DFT results

LaPdGa(10$\bar{1}$0) surface in P$\bar{6}$2m, 6.2 Å film; r2SCAN+rVV10+SOC; work function: 2.4 eV
CaPtAs(11$\bar{2}$0) surface in P$\bar{6}$m2, 10.5 Å film; MVS; work function: 4.2 eV
CoNi$_3$Si$_4$(110) surface in Pmc2$_1$, 8.5 Å film; BLYP; work function: 4.1 eV
TaPd(110) surface in P4/mmm, 7.9 Å film; AM05; work function: 4.0 eV
RuAl$_2$(100) surface in Fddd, 10.6 Å film; DFT (LDA); work function: 4.7 eV
PtNi$_2$Cu$_5$(100) surface in I4/mmm, 7.2 Å film; hybrid DFT (HSE06); work function: 4.7 eV
V$_2$W, (10$\bar{1}$0) slab, about 11 Å thick ({211} on the underlying cubic axes), with Cr for the outermost V; hybrid DFT (HSE06); work function: 4.3 eV
Mg$_2$YPd$_4$Al(10$\bar{1}$0) surface in R$\bar{3}$m, 6.5 Å film; rMS-RPBEl; work function: 3.4 eV
CoPt2Ge4 in C2/m, (010) surface, 8.3 Å film; hybrid DFT (HSE06); work function: 4.5 eV
Ag$_2$Cu$_3$Al$_8$(110) surface in Cmmm, 20.5 Å film; DFT-PBEsol (remark: doubtful); work function: 4.4 eV
IrRh3Cu3 in P63/m, (0001) surface, 6.5 Å film; DFT-PBEsol; work function: 5.2 eV
Hf2NbAl in Cmcm, (010) surface, 14.8 Å film; TM; work function: 3.9 eV
Ta$_5$Mo$_4$Ni(101) surface in P4/mmm, 9.4 Å film; hybrid DFT (HSE06); work function: 3.5 eV
LaPdGaAl$_2$(100) surface in Imm2, 8.6 Å film; r2SCAN+SOC; work function: 3.9 eV
TaSnSe$_2$(11$\bar{2}$0) surface in P6$_3$/mmc, 8.5 Å film; DFT-PBEsol; work function: 4.3 eV
Au$_3$In$_2$Sn(010) surface in P2$_1$/m, 5.8 Å film; hybrid DFT (HSE06); work function: 4.3 eV